Task: estimate the RPBE//rev-vdW-DF2 result for an adlayer of SiH3 on Si-terminated MnP-type RhSi(011) (axes b < a < c) (1.58 nm² cell) (remark: not checked against measurements).
Answer: adsorbate formation energy averaged over the layer, 2.5 nm⁻², with chemical potentials set by SiH4(g) and H2(g) -0.56 eV, adsorbate formation energy averaged over the layer, 3.8 nm⁻², with chemical potentials set by SiH4(g) and H2(g) -0.43 eV, adsorbate formation energy averaged over the layer, 5.1 nm⁻², with chemical potentials set by SiH4(g) and H2(g) -0.33 eV, adsorbate formation energy averaged over the layer, 6.3 nm⁻², with chemical potentials set by SiH4(g) and H2(g) -0.23 eV, adsorbate formation energy averaged over the layer, 7.6 nm⁻², with chemical potentials set by SiH4(g) and H2(g) -0.08 eV and adsorbate formation energy averaged over the layer, 10.1 nm⁻², with chemical potentials set by SiH4(g) and H2(g) 0.23 eV

Task: estimate the RPBE result for diffusion of the Si self-interstitial along the (011) twin boundary in MnP-type NiSi (remark: not checked against measurements; the defect's lowest form includes an antisite, and might come apart).
Answer: migration barrier along [100] 0.74 eV, migration barrier along [01-1] 0.74 eV, lowest activation energy for migration along the boundary minus that in the bulk -0.31 eV and migration barrier in the easiest direction minus the bulk's, plus the segregation energy -0.72 eV

Task: estimate the TASK on r²SCAN+rVV10 geometries result for a ferroelectric o-phase (Pca21) Hf0.5Zr0.5O2 (001) layer between two grounded Ti-terminated TiN (111) contacts (ordered alloy, 10 cation layers thick, TiN (NaCl structure) strained to the film's in-plane lattice, single-domain state, abrupt interfaces, polarization zero at cubic fluorite) (remark: the same calculation in HSE06 missed its lab check; the film became distorted at an interface).
Answer: electron barrier height for polarization directed away from the interface 1.07 eV, electron barrier Φ_e at the interface with positive bound polarization charge 0.58 eV, Schottky barrier for holes Φ_Bp (P away from the contact) 4.25 eV and p-type SBH (polarization into the interface) 4.74 eV

Task: estimate the RPBE-D3//r²SCAN+rVV10 result for acetylacetone (enol) adsorbed on amorphous HfO2 with 6.7 OH per nm² (coverage 0.84 per nm², intact) (remark: not checked against measurements; one small patch, and a learned potential made the glass).
Answer: adsorption energy, negative when adsorption is favourable -1.20 eV